DFT results

We ran rVV10 on monoclinic SnPtS4 (P2/m) and found that its direction-averaged hole mass mh (harmonic mean) is 0.490 m_e, its Hill shear modulus is 26.98 GPa, its isotropic Young's modulus in the Voigt–Reuss–Hill (VRH) scheme is 67.36 GPa and its Poisson's ratio from the Hill-averaged bulk and shear moduli is 0.248. We ran rVV10 on monoclinic C5H10N2Te2 (C2/c) (at 4 GPa) and found that its direction-averaged hole mass mh (harmonic mean) is 0.814 m_e. When trigonal LaGaWO6 (P312) is calculated with DFT (PBEsol), the direction-averaged hole mass mh (harmonic mean) is 2.214 m_e. We ran r2SCAN meta-GGA on GeSi13 (Cm) (at 1 GPa) and found that its direction-averaged hole mass mh (harmonic mean) is 0.215 m_e. When monoclinic LiCdInSe3 (Cm) (+3% biaxial strain in the (010) plane, other dimensions held) is calculated with r2SCAN meta-GGA (remark: doubtful), the direction-averaged hole mass mh (harmonic mean) is 0.493 m_e. When Al2PbZrO6 (R3) is calculated with r2SCAN meta-GGA, the direction-averaged hole mass mh (harmonic mean) is 1.444 m_e and the median of the energy distribution of optical transitions is 8.203 eV. When monoclinic Zn4S2SeTe (Pm) (-2.4% biaxial strain in the (001) plane) is calculated with r2SCAN meta-GGA, the direction-averaged hole mass mh (harmonic mean) is 0.335 m_e, the E(ε) − E(0) is 10.08 meV atom⁻¹ and the mean in-plane stress σ∥ (positive = tensile) is -3.036 GPa. When triclinic C6H8O4 (P1) is calculated with SCAN+rVV10, the direction-averaged hole mass mh (harmonic mean) is 4.840 m_e. We ran r2SCAN meta-GGA on AgZnAsO4 (I-4) (remark: doubtful) and found that its direction-averaged hole mass mh (harmonic mean) is 2.178 m_e. We ran DFT (PBEsol) on tetragonal Cd5S4Te (I-4) and found that its direction-averaged hole mass mh (harmonic mean) is 0.240 m_e. We ran mBJ on SiO2 (Ama2) (at 8 GPa) (remark: doubtful) and found that its direction-averaged hole mass mh (harmonic mean) is 4.687 m_e. We ran r2SCAN meta-GGA on orthorhombic AgC2N3 (Pnma) (at 4 GPa) and found that its direction-averaged hole mass mh (harmonic mean) is 2.336 m_e. When CaLa2Nb2O9 (I4/mmm) is calculated with r2SCAN meta-GGA (remark: doubtful), the direction-averaged hole mass mh (harmonic mean) is 2.588 m_e. We ran r2SCAN meta-GGA on Cd4ZnSe3STe (C2) (C2 order with 50% unlike pairs) (remark: doubtful) and found that its direction-averaged hole mass mh (harmonic mean) is 0.281 m_e. We ran r2SCAN meta-GGA on trigonal Na2PtC6N6 (P-31m) (+0.5% biaxial strain in the (0001) plane) (remark: doubtful) and found that its direction-averaged hole mass mh (harmonic mean) is 3.117 m_e. We ran r2SCAN meta-GGA on rhombohedral KClF6 (R-3m) (+1.6% biaxial strain in the (11-20) plane, other dimensions held) (remark: doubtful) and found that its direction-averaged hole mass mh (harmonic mean) is 4.239 m_e.